antiparallel bilayer of ZrS2 on H-MoTe2 in AbA CbA stacking, registry given bottom first, anions in caps, strained to a shared lattice constant a by DFT (LDA) (remark: not checked against measurements; rough, as the gap is nearly or fully closed) → energy measured from that of the AbA BaC registry -34.84 meV per unit cell, van der Waals gap (distance between facing atomic planes) 2.911 angstrom, potential step (top vacuum minus bottom vacuum) -525.5 mV, rigid-layer shear mode frequency 23.5 cm⁻¹, out-of-plane rigid-layer mode frequency 39.3 cm⁻¹
antiparallel bilayer of SnS2 on H-MoTe2 midway between AbA BaC and AbA CbA stacking, registry given bottom first, anions in caps, strained to a shared lattice constant a by rev-vdW-DF2 (remark: not checked against measurements; rough, as the gap is nearly or fully closed; sensitive to the choice of valence shells) → energy measured from that of the AbA BaC registry 25.63 meV per unit cell, van der Waals gap (distance between facing atomic planes) 3.279 angstrom
an antiparallel bilayer of PtS2 on H-MoTe2 midway between AbA BaC and AbA CbA stacking, sites lettered from the bottom, anions in capitals, strained to a common lattice by optB86b-vdW (remark: not checked against measurements; sensitive to the choice of valence shells) → energy measured from that of the AbA BaC registry 25.04 meV per unit cell, van der Waals gap (distance between facing atomic planes) 3.273 angstrom
antiparallel bilayer of CdI2-type ZnCl2 on H-MoTe2 midway between AbA BaC and AbA CbA stacking, registry given bottom first, anions in caps, strained to a shared lattice constant a by optB86b-vdW (remark: not checked against measurements; sensitive to the choice of valence shells) → energy measured from that of the AbA BaC registry 13.57 meV per unit cell, van der Waals gap (distance between facing atomic planes) 3.475 angstrom
antiparallel bilayer of MgCl2 on H-MoTe2 in AbA CbA stacking, registry given bottom first, anions in caps, strained to a shared lattice constant a by rev-vdW-DF2 (remark: not checked against measurements; sensitive to the choice of valence shells) → energy measured from that of the AbA BaC registry 6.38 meV per unit cell, van der Waals gap (distance between facing atomic planes) 3.447 angstrom